DFT results

PET-OMat-S (machine-learned potential) gives LuCuNI [#156] an enthalpy of formation of -0.85 eV per atom.
MS2 gives Ta$_2$NbN$_3$ [#174] (remark: doubtful: it includes the strain energy of another functional's geometry) an enthalpy of formation of -1.23 eV per atom.